DFT results

Pnma La2TiO5(010) on R-3m NaHoS2(10-14) by r²SCAN+rVV10 => work of separation (WoS) 0.803 J/m2, closest atomic contact across the interface 2.22 angstrom, interfacial dipole -1.50 eV
monoclinic Zn2V2O7 (021)/cubic Cu3VS4 (110) junction by r²SCAN+rVV10 => work of separation (WoS) 0.668 J/m2, closest atomic contact across the interface 1.85 angstrom, interfacial dipole 1.05 eV
P31c Ge3N4(10-10) on F-43m ZnTe(110) by r²SCAN+rVV10 => work of separation (WoS) 1.01 J/m2, closest atomic contact across the interface 1.97 angstrom, interfacial dipole -0.716 eV
P63/mmc Mg(0001) on Pm-3m ScPt3(111) by r²SCAN+rVV10 => work of separation (WoS) 3.05 J/m2, closest atomic contact across the interface 2.52 angstrom, contact potential difference Φ(Mg) − Φ(ScPt3) -1.08 eV
rhombohedral RbDyO2 (0001)/tetragonal GeO2 (100) junction, lattice match 2 by r²SCAN+rVV10 => work of separation (WoS) 0.514 J/m2, closest atomic contact across the interface 3.00 angstrom, interfacial dipole -4.22 eV
Pm-3m AuZn(100) on F-43m InP(110) by r²SCAN+rVV10 (remark: this method failed a lab check: work of separation) => work of separation (WoS) 1.30 J/m2
tetragonal VNi3 (112)/tetragonal MoSi2 (101) junction by r²SCAN+rVV10 => work of separation (WoS) 4.57 J/m2, closest atomic contact across the interface 2.14 angstrom, contact potential difference Φ(VNi3) − Φ(MoSi2) 0.135 eV
monoclinic Pb2O3 (10-1)/cubic InP (110) junction by r²SCAN+rVV10 => work of separation (WoS) 1.80 J/m2, closest atomic contact across the interface 1.56 angstrom, interfacial dipole 0.418 eV
cubic HfN (100)/hexagonal BaNiO3 (10-10) junction by r²SCAN+rVV10 (remark: this method failed a lab check: work of separation) => work of separation (WoS) 2.87 J/m2
orthorhombic FeP2 (101)/orthorhombic RuP2 (101) junction by r²SCAN+rVV10 => work of separation (WoS) 3.82 J/m2, closest atomic contact across the interface 2.27 angstrom, interfacial dipole -0.112 eV
tetragonal CoF2 (100)/hexagonal PbI2 (0001) [4H polytype] junction by r²SCAN+rVV10 => work of separation (WoS) 0.165 J/m2, closest atomic contact across the interface 3.20 angstrom, interfacial dipole 0.298 eV
cubic Ca3BiN (110)/cubic TiCoSb (110) junction by r²SCAN+rVV10 => work of separation (WoS) 1.24 J/m2, closest atomic contact across the interface 1.87 angstrom, interfacial dipole -2.39 eV
cubic SiGe (110)/cubic ZnS (110) junction by r²SCAN+rVV10 => work of separation (WoS) 1.90 J/m2, closest atomic contact across the interface 2.25 angstrom, interfacial dipole 0.543 eV
orthorhombic SrNbO3 (010)/orthorhombic SrRuO3 (010) junction by r²SCAN+rVV10 => work of separation (WoS) 3.97 J/m2, closest atomic contact across the interface 2.10 angstrom, contact potential difference Φ(SrNbO3) − Φ(SrRuO3) -2.34 eV
rhombohedral Bi (01-12)/cubic Pd (111) junction by r²SCAN+rVV10 => work of separation (WoS) 2.48 J/m2, closest atomic contact across the interface 2.64 angstrom, contact potential difference Φ(Bi) − Φ(Pd) -1.22 eV
cubic ZnS (100)/tetragonal HfO2 (001) junction, lattice match 2 by r²SCAN+rVV10 => work of separation (WoS) 0.462 J/m2, closest atomic contact across the interface 2.03 angstrom, interfacial dipole 0.531 eV